| compound | symmetry | method | remark | net magnetic moment μ [μB per atom] |
|---|---|---|---|---|
| NaNbSe2 | P6_3/mmc | r2SCAN+rVV10 | - | 0.0 |
| CdCsSe3Y | Cmcm | r2SCAN+rVV10 | - | 0.0 |
| Ho3Ni2Sn3 | Cmcm | DFT (r2SCAN) | 4f moments left out | 0.0 |
| AlBr24Cl12Cs12Pb11 | Cm | HSEsol | the magnetic order is undecided | 0.0 |
| LaSn5 | Immm | r2SCAN+rVV10 | - | 0.0 |
| Ge6Ir7Sc4 | Im-3m | DFT (r2SCAN) | - | 0.0 |
| Ga20La12O47Te | P1 | hybrid DFT (HSE06) | - | 0.0 |
| BiPd | P6_3/mmc | DFT (r2SCAN) | - | 0.0 |
| CaCdSb2 | Pnma | r2SCAN+rVV10 | - | 0.0 |
| BaTi4O6 | P4/mmm | r2SCAN+U | - | 0.0 |
| IrSn2 | Fm-3m | DFT (r2SCAN) | - | 0.0 |
| CuNb6Pt | Pm-3 | DFT-PBEsol | - | 0.0 |
| GeIr2Y2 | Immm | DFT (r2SCAN) | - | 0.0 |
| CaDyNi4P4 | P4/mmm | DFT (r2SCAN) | 4f moments left out | 0.0 |
| LiPt2Te3 | P-3m1 | r2SCAN+rVV10 | - | 0.0 |
| NbS4Ta | Pm | r2SCAN+rVV10 | - | 0.0 |
| Os2Ru3Si4Zn | P4/mmm | DFT (r2SCAN) | - | 0.0 |
| Sb3ScTe6 | P2_1/m | r2SCAN+rVV10 | - | 0.0 |
| Cr2Rh3 | Cmcm | r2SCAN+rVV10 | - | 0.0 |
| NiCu3 | Pm-3m | DFT (r2SCAN) | - | 0.0 |
| MnSe6Ti3 | R-3 | r2SCAN+rVV10 | - | 0.3 |
| Al9Ca2Ir3 | Cmcm | DFT (r2SCAN) | - | 0.0 |
| HfReW | Imma | DFT (r2SCAN) | - | 0.0 |
| B32 lithium aluminide | - | DFT (r2SCAN) | - | 0.0 |